First-principles data

Within DFT-r2SCAN, NaPtGa2 intermetallic (Fm-3m, #225) is found to have a magnetic moment of 0.0 μB/atom. Within r2SCAN+rVV10, NaCuTe2 (I-4m2) is found to have a magnetic moment of 0.0 μB/atom. barium yttrium silver telluride (BaYAgTe3) (Cmcm, #63) was studied in r2SCAN+rVV10, where its density equals 6.19 g/cm^3, its E_compound − E_competing phases equals -32 meV/atom and its E_coh equals 4.37 eV/atom. silver scandium sulfide (AgScS2) (P-3m1, #164) was studied in r2SCAN+rVV10, where its highest value of the Brillouin figure n⁷p²/(ρv) equals 4628 10⁻⁹ m² s/kg, its pressure dependence of the mean index of refraction d⟨n⟩/dP equals 27.05 10⁻³ per GPa, its maximum stress-optic constant C equals 92.99 per TPa and its highest AO figure of merit for longitudinal acoustic waves equals 67.28 10⁻¹⁵ s³/kg.